[LAK] C substituting for O in a TiN(001)/monoclinic HfO2(010)/TiN(001) stack carrying 7.5 extra O atoms per nm², 9.9 Å from the electrode's outer plane at interface 1, in the monoclinic HfO2, at a site bonded to 3 Hf, 9.4×10¹³ per cm² (remark: one site in one model): defect charge state with EF aligned to the electrode Fermi level = -1 e, electrons donated by the defect to the electrode (Bader) = -0.35, net Bader charge of the C atom = -1.54 e
[LAK] La on Hf's site in a stack of amorphous HfO2 between Ru(0001) electrodes, 5.4 Å from the electrode's outer plane at interface 1, in the amorphous HfO2, at a site bonded to 8 O, 10.5×10¹³ per cm² (remark: one site in one model): defect charge state with EF aligned to the electrode Fermi level = -1 e, electrons donated by the defect to the electrode (Bader) = -0.44, net Bader charge of the La atom = 2.16 e
[LAK] substitutional Y_Hf in a Mo(110)/m-HfO2(010)/Mo(110) stack with 5.6 excess O atoms per nm², 10.5 Å from the electrode's outer plane at interface 2, in the monoclinic HfO2, at a site bonded to 7 O, 9.4×10¹³ per cm² (remark: one site in one model): defect charge state with EF aligned to the electrode Fermi level = -1 e, electrons donated by the defect to the electrode (Bader) = -0.40, net Bader charge of the Y atom = 2.27 e